DFT results

BaSnS₃(011) in Pnma, No. 62, outermost layer Ba, subsurface S, from the bulk band edges by r2SCAN+rVV10 => electron affinity (EA) 4.1 eV
Y2TeSe2 in Immm, interstitial Te by HSE06 (remark: further charges may be stable) => ε(4+/0) − Ev 0.11 eV, Ec − ε(4+/0) 2.02 eV, acceptor ionization energy (0/−) 1.95 eV, Ec − ε(0/−) 0.19 eV, ε(−/2−) − Ev 2.12 eV, Ec − ε(−/2−) 0.01 eV
rhombohedral YOF, zirconium interstitial migration, q = +2, unpaired electrons: 2 by r2SCAN (remark: In r2SCAN the search met a form with two or more host atoms on other elements' sites, 4.4 eV under the path's top; If the spin changes on the way, to 0 unpaired electrons, the barrier in r2SCAN could be as low as 4.44 eV; If the spin changes on the way, to 0 unpaired electrons, the barrier in HSE06 could be as low as 4.43 eV) => ΔEm for migration in the (0 0 1) plane 4.62 eV, activation barrier for 3D migration (upper bound) 5.07 eV
Bi₃O₂S₃ in I4/mmm, No. 139, chlorine dopant on an oxygen site (Cl_O), in the growth that favours it most by r2SCAN+rVV10 with HSE06 band edges (remark: further charges may be stable) => defect formation enthalpy with the Fermi energy at midgap 1.83 eV
CaBi₂HfO₆ in R3, No. 146, oxygen monovacancy (V_O), site 9b at 0.03 0.75 0.61 by HSE06 (remark: further charges may be stable) => ε(2+/0) − Ev 2.62 eV, Ec − ε(2+/0) 1.66 eV
MgTiIrAl(100) in F4̄3m, No. 216, outermost layer a half layer of TiAl, subsurface MgIr by r2SCAN => vacuum work function 3.5 eV
HgCd₂O₃ in R3̄m, No. 166, chlorine dopant on an oxygen site (Cl_O), site 3b at 0 0 0.5 by HSE06 (remark: further charges may be stable) => ε(+/0) − Ev 1.30 eV, donor ionization energy (+/0) 0.02 eV
GdScO₃(001) in Pnma, No. 62, outermost layer 2 O, subsurface O, from the bulk band edges by r2SCAN => electron affinity (EA) 1.4 eV
Mo₀.₉₃₃Si₀.₀₆₇Te₂ in P6₃/mmc, No. 194, random-alloy phase by r2SCAN+rVV10 => volume 26 Å³ per atom
Mg₂Co₃O₈(001) in P1̄, No. 2, outermost layer Mg, subsurface 4 O by r2SCAN+U => energy of occupied surface states above the valence band maximum 0.26 eV, isotropic surface stress f (tensile positive) -3.0 N/m
Hg3TeSe2 in Cc, (110) surface, ending in Hg over Se and Hg and, on the other side, ending in Te over Hg and Te by r2SCAN+rVV10 => average surface energy of the two slab faces 0.36 J m-2, mean tensile surface stress averaged over in-plane directions 0.2 N/m
wolframite-type ScTaO₄ in P2/c, No. 13, scandium-on-tantalum antisite (Sc_Ta), in the growth that favours it most by r2SCAN with HSE06 band edges (remark: further charges may be stable) => defect formation enthalpy with the Fermi energy at midgap 0.34 eV